## Ag→Al substitution (Ag in place of Al) at the Σ3 (111)[11̄0] symmetric tilt GB in CsCl-structure NiAl, area per solute atom of 0.57 nm²
PBEsol results
remark: not checked against measurements; the fracture surfaces are metastable
Rice-Wang change in cleavage work per impurity atom (negative when embrittling), impurity at its minimum-energy site on either cleaved surface: -0.45 eV

## Mo at the fcc Ir Σ9 (221)[11̄0] symmetric tilt GB, area per solute atom of 0.89 nm²
PBEsol results
remark: only its sign in r2SCAN was checked against measurements
Rice-Wang change in cleavage work per impurity atom (negative when embrittling), impurity at its minimum-energy site on either cleaved surface: -0.20 eV